DFT results

At the r²SCAN level, Ta4ZnSiC2 (space group P-6m2) shows a density of electronic states at ε_F of 0.34 per eV per atom.

At the r²SCAN level, YPdSn2 (space group P4/nmm) shows a density of electronic states at ε_F of 0.29 per eV per atom.